Simulation summary

Formula	Space group	Case	Functional	Remark	Result
H2 adsorbed on Ru(0001) precovered with 1.9 dmbd per nm²	-	1.59 nm² cell, dmbd: 2,3-dimethylbutadiene	optB88-vdW//rev-vdW-DF2	the same calculation in rev-vdW-DF2 missed its lab check on clean surfaces; an adsorbed state may be short-lived	E_ads (negative if bound) -0.30 eV
gas-phase ligand exchange InCp + Al(CH3)3 → In(CH3) + Al(CH3)2Cp	-	-	r2SCAN-D4//ωB97X-D3(BJ)	not checked against measurements; the saddle lies below the separated products; a lower saddle may exist	activation enthalpy at 298 K relative to the separated reactants on the singlet surface 92.3 kJ/mol
vacancy-compensated Mn-doped ZrO2 (monoclinic, P21/c) with 6.25% Mn on cation sites and 3.12% vacancies on O sites	-	no applied stress, one SQS realization with cell contents Zr30Mn2O62	r2SCAN+rVV10	-	angle between the a and c axes of the monoclinic cell (β) 99.4 degrees; V/N_cation 35.05 Å³; total magnetic moment of the cell (spin only, ferromagnetic initialization) 10 μB
NH3 on the (111) surface of molybdenum	-	-	detailed balance with unit sticking on r2SCAN+rVV10//rev-vdW-DF2	the same calculation in rev-vdW-DF2 missed its lab check on binding energies	log10 k_des (s⁻¹) at 200 °C 3.1; log10 k_des (s⁻¹) at 300 °C 5.1; log10 k_des (s⁻¹) at 400 °C 6.5
gas-phase electron-impact dissociative ionization e + IrCl3(OH) → IrCl2(OH)⁺ + Cl + 2e	-	-	B2GP-PLYP-D3(BJ)//ωB97X-D3(BJ)	not checked against measurements	E_th (thermochemical, 0 K) 11.33 eV
bare W(110)	-	reaction [C2H6N]* + AlMe2(OiPr) → Me* + [C2H6N]AlMe(OiPr) (AlMe2(OiPr) = isopropoxodimethylaluminium) at a full inhibitor layer of bis(dimethylamino)dimethylsilane (bound by SiMe2(NMe2)2 → SiC4H12N* + C2H6N*; 1.3 per nm²), 1.48 nm² cell, gas at 10 Pa	transition-state theory on rev-vdW-DF2//r2SCAN+rVV10	not checked against measurements; from a constrained structure, not a true saddle; the separated products may be too high; the top may be a constrained point on the way into the layer; with estimated vibrations	log10(net TOF / s⁻¹) at 150 °C, without competing reactions -12.5; log10(net TOF / s⁻¹) at 250 °C, without competing reactions -10.4; log10(net TOF / s⁻¹) at 350 °C, without competing reactions -8.9
cubic yttria	Ia-3, #206	substitutional N on the O site (N_O), charge state -1, C1 symmetry	HSE06 at r2SCAN's lattice	-	mean N–Y distance (defect N to 4 Y neighbours) 2.233 Å
clean, distorted cubic TaN(100) surface	-	O atom (bonded to H and C, and to Ta of the surface) of intact adsorbed iPrOH, adsorbed at an areal density of 0.65/nm²	r2SCAN on r2SCAN+rVV10 geometries	the thin slab distorts; the surface is metastable, as it has a lower form	Q_Bader of O (ground state) -1.25 e; Bader atomic charge q(O) in the core-hole final state, hole charge counted -0.81 e; Bader electrons gained by the adsorbate upon core-hole creation (overestimates the charge transfer) 0.42
an O vacancy near the interface of amorphous Al2O3 on amorphous SiO2	-	2.6 Å into the amorphous Al2O3 from interface 1, total charge +1, reaction: H in the O vacancy → the vacancy + H on a nearby anion	HSE06 + transition-state theory with a kT/h prefactor	one path at one site in one model; not checked against measurements	log10 k_f (k_f in s⁻¹, ZPE-corrected) at 125 °C -31.3; log10 k_f (k_f in s⁻¹, ZPE-corrected) at 400 °C -13.0
3C-SiC	F-43m	N on C's site next to a vacancy of C, in its lowest form at each charge	HSE06	not checked against measurements	minimum principal component of the elastic dipole tensor for q = 0 (positive = expansive) -26.1 eV; intermediate eigenvalue of the elastic dipole tensor in charge state 0 (positive for lattice expansion) -1.4 eV; maximum eigenvalue of the elastic dipole tensor P_ij for q = 0 (positive = expansive) 15.1 eV
Hf0.5Zr0.5O2:La (Pca2₁, 12.5% cation-site substitution, 3.12% of O sites vacant for charge balance)	-	(111) film, 0% epitaxial strain, one Hf14Zr14La4O62 SQS supercell	LDA	not checked against measurements; the polar phase is strongly distorted	mean static dielectric constant at fixed strain 28.2; static dielectric constant perpendicular to the film plane at constant strain 26.4; tr(ε_∞)/3 5.23; static k value along the long a-axis at fixed strain 23.3; κ along b (static, fixed strain) 27.6; polar-axis (c) static dielectric constant, strain-clamped 33.6
gas-phase protolysis Pt(MeCp)(CH3)3 + HI → Pt(MeCp)(CH3)2I + CH4	-	-	ωB97M-V//ωB97X-D3(BJ)	this method missed its lab check on activation energies	TS enthalpy at 298 K relative to separated reactants (singlet pathway, step 2 of 2) 69.3 kJ/mol
clean (101) surface of anatase TiO2	-	etch step *TiF2 + HF(g) → *TiF2-F + H (on 1 O) (HF splitting its H-F bond; once the site has reacted with 2 HF), 1.16 nm² supercell	ωB97M-V//r2SCAN+rVV10	not checked against measurements	binding energy of the reactant on the surface before reaction (negative if bound) -0.67 eV; reaction energy relative to the separated reactants -0.40 eV
CO on clean MgO(100)	-	molecular adsorption, coverage 0.71 nm⁻²	r2SCAN+rVV10	-	surface deformation energy 0.02 eV; ΔE_def of the adsorbate 0.00 eV; adsorbate-slab interaction energy, excluding deformation energies -0.33 eV; E_ads,nl (nonlocal dispersion part of the adsorption energy) -0.10 eV; zero-point energy change upon adsorption (ΔZPE) 0.04 eV; maximum harmonic frequency of the adsorbate 2176 cm^-1
CaIn	I4/mmm, #139	r2SCAN-optimized geometry	r2SCAN+SOC	-	Sharvin conductance per unit area through the (001) plane 0.501 ×10¹⁵ S/m²; Sharvin conductance per unit area through the (100) plane 0.216 ×10¹⁵ S/m²; Sharvin conductance per unit area through the (110) plane 0.236 ×10¹⁵ S/m²; Sharvin conductance per unit area through the (101) plane 0.412 ×10¹⁵ S/m²; Sharvin conductance per unit area through the (111) plane 0.376 ×10¹⁵ S/m²
the gas-phase dissociation SnH3(NHMe) → SnH2(NHMe) + H	-	-	PBE0-D3(BJ)//ωB97X-D3(BJ)	not checked against measurements	bond dissociation energy D_0 2.89 eV
amorphous phase of In-Ga-Zn-O with 2:1:2 cation stoichiometry	-	Ga atom (bonded to 5 O at 1.86 to 2.06 Å), defect-free, melt-quenched sample 3	r²SCAN	such values missed their lab check; a learned potential made the glass	NQCC C_Q for Ga-71 -12.7 MHz; quadrupole asymmetry parameter η 0.76
SrTiO3 perovskite	-	(111) film clamped to the lattice of SrNbO3, space group Cc, pseudocubic axes a ≤ b ≤ c, single domain at 0 K and fixed strain	LDA	the same calculation in r2SCAN+rVV10 missed its lab check; the cell is polar, so this may be a frozen ferroelectric's response; omits the quantum motion that keeps real SrTiO3 non-polar	lowest principal static dielectric constant 72.4; second-largest principal static dielectric constant 92.7; maximum static dielectric eigenvalue ε_max 280
gas-phase dissociation NbCl4(SMe) → NbCl4 + SMe	-	-	B2GP-PLYP-D3(BJ)//ωB97X-D3(BJ)	not checked against measurements	bond dissociation energy D_0 2.30 eV
free pair of neutral titanium and ruthenium atoms	-	lowest-lying state found, measured from the free-atom dissociation limit	scalar-relativistic MP2	not checked against measurements; far from CCSD(T), as second order isn't enough	interaction energy ΔE_int at 1.2 Å 26.39 eV; interaction energy ΔE_int at 1.6 Å -8.183 eV
magnesium- and tantalum-codoped wurtzite AlN, with 16.7% and 8.33% of cation sites occupied, respectively	-	(0001) layer, 0% biaxial strain, one quasi-random Al36Mg8Ta4N48 structure, lowest polarization-inversion path found with no constraint on the path, 48 formula units	LDA	not checked against measurements	ΔE_sw (switching barrier) 82.2 meV per formula unit
free-standing (101) slab of polar orthorhombic (Pca21) Hf0.5Zr0.5O2 with 8 cation layers	-	adsorbed OH⁻/H⁺ pairs at 1 per 37 Å² (anion on the positive face, cation on the negative), alternately stacked Hf and Zr planes, polar direction parallel to c	HSE06 on r2SCAN+rVV10 geometries	not checked against measurements	surface energy σ (mean of both faces, relative to the crystal and free H2O at 0 K) 1.2 J/m2; E_rel w.r.t. monoclinic P21/c bulk and H2O(g) at 0 K 409.3 meV per cation; ΔE_bulk of the parent phase relative to the m-phase (P21/c) 66.5 meV per cation; formation energy per pair of surface charges from the clean film and H2O (negative when energetically favoured) -2.764 eV
iridium (Ir)	Fm-3m, #225	freestanding 1.09-nm-thick (110)-oriented thin film, 8 atomic layers thick, top surface covered by an ordered fluorine overlayer at 9.5 atoms nm⁻², T = 300 K, current ∥ [001]	PBEsol + non-self-consistent spin-orbit coupling on rescaled r2SCAN geometries	not checked against measurements; functionals differ widely on its moments	width-normalized ballistic conductance 11.7 G₀/nm; Sharvin conductance per unit cross section G_Sh/A 0.837 ×10¹⁵ S/m²; specific ballistic conductance (G/A) divided by its bulk value 0.430; bulk-normalized conductivity (CRTA, same τ as bulk) 0.177
non-crystalline HfSiO4	-	one He atom, transition state at the bottleneck of one cell, in a ring of 3 Hf, 4 Si and 7 O atoms, centered 1.92 Å from the nearest atom of the unperturbed glass, shortest contact He–O 2.16 Å	r2SCAN+rVV10	a learned potential made the glass	atoms-in-molecules (AIM) charge on helium -0.02 e; maximum atomic displacement of the glass 0.27 Å; glass deformation energy E_def 0.18 eV